Simulation summary

## bare (001) surface of C54-TiSi2, Zr atom (in C9H17N2Zr; bonded to 2 N and 5 C, and to 2 Si and Ti of the surface) of reacted ZrCp(NMe2)3 (split into C9H17N2Zr (on Si and Ti) and C2H6N (on Ti)), adsorbed at a surface density of 0.64 × 10¹⁴ per cm²
r²SCAN+rVV10 results
remark: the thin slab distorts; the surface is metastable, as it has a lower form; other products may be lower
bond length Zr-Ti (to the surface): 3.52 Å
height above the adsorbate-free surface's top heavy atom: 2.5 Å